First-principles data

At the PBEsol level, the (10-10) surface of CaAs (P-62m, no. 189) (4.5 Å thin film) shows an electron affinity (EA) of 2.8 eV.

According to r2SCAN, GaIn3P4 (Pm-3m, no. 221) has a D_calc of 5.620 g cm⁻³, a mean NN distance of 2.709 angstrom, an a-axis lattice constant of 5.417 angstrom, an average nearest-neighbor distance around In (CN = 6) of 2.709 angstrom and an average nearest-neighbor distance around Ga (CN = 6) of 2.709 angstrom.

At the r2SCAN-L level, InPdCa2 (P4/mmm, no. 123) shows a density of states within about 0.2 eV of the Fermi energy of 0.479 states/eV per atom and a mean Fermi speed of 6.648 10⁵ m/s.

According to r2SCAN, the (001) surface of Ti2Ta2Nb2C3 (C2/m) (7.2 Å film) has a density of states within about 0.2 eV of the Fermi energy of 0.794 states/eV per atom.

At the BEEF-vdW level, the (100) surface of Zn5Zr2Sc (I4/mmm, no. 139) (11.1 Å thin film) (remark: doubtful: it includes the strain energy of another functional's geometry) shows a surface energy γ of 1.4 J/m^2.

At the LDA level, titanium at the scandium position in Sc2LaMg9 (C2/m, no. 12) (1 of 6 replaced) shows a density of states within about 0.4 eV of the Fermi energy of 0.848 states/eV per atom, a spin polarisation in the vicinity of the Fermi level of 3.67 %, a total spin magnetic moment of the cell of 2.975 μB and a maximum local spin moment of 2.053 μB.

At the r2SCAN level, copper at the gold position in AuPd (R-3m, no. 166) (1 of 16 replaced) (remark: doubtful) shows a substitution energy of -0.1 eV.

According to r2SCAN+D3(BJ)-ATM, the (100) surface of AlRu4Ti3 (I4/mmm, no. 139) (10.7 Å thin film) has a work function of 4.6 eV.